Calculations on the gas-phase dissociative ionization PdF(hfac) + e⁻ → PdF + hfac⁺ (rearranged) + 2 e⁻ (hfac: hexafluoroacetylacetonato) with ωB97M-V//ωB97X-D3(BJ) (remark: not checked against measurements) yield a 0 K thermochemical limit for the reaction of 12.62 eV. Calculations on the reaction Hf(NH2)CpCl* → Hf(NH2)(Cp)* + Cl* on Hf/N-terminated HfN(100) with r2SCAN+rVV10//rev-vdW-DF2 (remark: this method puts whole depositions too far uphill) yield a ΔE_rxn (species adsorbed separately) of 0.01 eV. With optB88-vdW on rev-vdW-DF2 geometries, we obtain for an ordered monolayer of the carboxylic acid C7H6O2 (R-COOH → RCOO* + ½ H2, R = phenyl) on bare RuAl(110) (remark: this kind of calculation missed its lab check; r2SCAN+rVV10's magnetism here may be an artefact; at one density or more, a carboxylate has bent over, and binds through its carbon too; at one density or more, a ring has leant over, and binds through its carbons) a surface density that minimises the energy per molecule, of the two values 3.19 and 3.99 of 3.99 molecules/nm². With ωB97M-V/SMD//B3LYP-D4, we obtain for the aqueous cleavage of the Si-C bond of Si(OH)F2-CH3 (a cluster model of a low-k organosilicate) by F⁻ with NH4⁺ (3 further explicit waters, etchant at 1 mol/L, its parts already together, associative path) (remark: this method missed its lab check) a ΔG(separated reactants → adduct IM3) at 25 °C of 52.5 kJ/mol, a Gibbs energy of the fourth transition state relative to the separated reactants (Si-C breaks and H transfer, 25 °C) of 149.9 kJ/mol and a ΔG(separated reactants → product complex) at 25 °C of -94.7 kJ/mol.